Computed values

Formula & Space group & System & Theory & Remark & Result \\
\hline
CrIr5 & P-62m & (10-10) surface, 4.1 Å film & HSE06 hybrid DFT & doubtful: it includes the strain energy of another functional's geometry & surface energy γ 2.8 J/m^2 \\
Mg$_{2}$Si & Pnma & Sn-on-Mg substitution (12-fold site), 1 out of 16 & DFT-LDA & - & DOS near E$_{F}$ (about ±0.4 eV) 0.237 states/eV per atom \\
MgS & P6$_{3}$mc & As-on-S substitution (site 2 of 3), 1 out of 24 & r2SCAN meta-GGA & - & total spin moment per cell 1 μB; maximum atom-resolved spin moment 0.343 μB \\
CaPtZn$_{2}$ & R3m & (11$\bar{2}$0) surface, 4.4 Å thick & GGA-PBEsol & - & DOS near E$_{F}$ (about ±0.2 eV) 0.543 states/eV per atom \\
Mg3HfAu4 & P4/mmm & - & PET-OMAD-S (machine-learned potential) & - & compression modulus 93 GPa \\
V$_{3}$W$_{2}$Mo$_{3}$ & Immm & - & r2SCAN meta-GGA & - & DOS near E$_{F}$ (about ±0.2 eV) 0.527 states/eV per atom \\
Sc$_{2}$Ni$_{3}$Zn & P6$_{3}$/mmc & (10$\bar{1}$0) surface, 8.6 Å thick & optB88-vdW & - & vacuum work function 2.9 eV \\
ordered Hg$_{0.6}$Zn$_{0.4}$Te & I$\bar{4}$m2 & - & HSE06 hybrid DFT & - & calculated band-gap energy 0.6 eV \\
Ga$_{3}$Al$_{2}$N$_{2}$P$_{3}$ & I$\bar{4}$m2 & (100) surface, 5.4 Å thick & r2SCAN meta-GGA & doubtful: the cells may differ in a second way, such as a distortion that only some of them made, so their differences needn't come from the stated change & surface energy γ 1.1 J/m^2 \\
CoCu$_{4}$Al$_{5}$ & C2/m & (100) surface, 10.0 Å thick & HSE06 hybrid DFT & doubtful: it includes the strain energy of another functional's geometry & surface energy γ 1.6 J/m^2 \\
Ge$_{8}$S$_{3}$Se$_{3}$Te$_{2}$ & Cm & - & DFT-LDA & doubtful: it includes the strain energy of another functional's geometry & E$_{form}$ -0.2 eV per atom \\
TaMo$_{10}$ & C2/m & (100) surface, 11.2 Å thick & HSE06 hybrid DFT & - & calculated band-gap energy 0.0 eV \\
ordered Hf$_{0.5}$Ti$_{0.5}$C & P4/nmm & neutral C-site vacancy (next to 1 Hf and 5 Ti), simulation box of 32 atoms & r2SCAN meta-GGA & - & DOS near E$_{F}$ (about ±0.4 eV) 0.202 states/eV per atom \\
W3Al8 & C2/m & (100) surface, 4.5 Å film & HSE06 hybrid DFT & - & calculated band-gap energy 0.0 eV \\
Mg5Pd & P4/mmm & (110) surface, 9.1 Å film & r2SCAN+SOC & - & vacuum work function 3.8 eV \\
Y3Au2Ga & P4/mmm & (110) surface, 10.0 Å film & HSE06 hybrid DFT & doubtful: it includes the strain energy of another functional's geometry & surface energy γ 1.1 J/m^2 \\
MnFe7 & I4/mmm & - & MVS & doubtful: the result may owe much to the strain of another method's geometry & DOS near E$_{F}$ (about ±0.4 eV) 0.714 states/eV per atom; electron spin polarization in an energy window around E$_{F}$ -65.30 %; maximum atom-resolved spin moment 3.377 μB \\
C15 TiCr$_{2}$ & - & Y-on-Ti substitution, 1 out of 8 & r2SCAN meta-GGA & - & DOS near E$_{F}$ (about ±0.4 eV) 0.737 states/eV per atom \\
TiCoGe$_{2}$ & P4/nmm & - & r2SCAN meta-GGA & - & calculated band-gap energy 0.0 eV \\
Sr$_{3}$Al$_{2}$O$_{6}$ & I4/mmm & (101) surface, 3.7 Å thick & MACE-MPA-0 (machine-learned potential) & - & surface energy γ 0.9 J/m^2 \\
InSb$_{3}$STe$_{5}$ & Cm & sheet, 2 monolayers & r2SCAN+D3(BJ) & doubtful & ionisation energy 5.2 eV \\
Mg$_{2}$Y$_{3}$Sc & P4/mmm & (101) surface, 3.5 Å thick & MACE-MPA-0 (machine-learned potential) & - & surface energy γ 1.1 J/m^2 \\
MgAgP & F$\bar{4}$3m & (110) surface, 10.7 Å thick & GGA-PBEsol & - & surface energy γ 0.8 J/m^2 \\
MgCuP & P63mc & - & HSE06 hybrid DFT & - & calculated band-gap energy 1.0 eV \\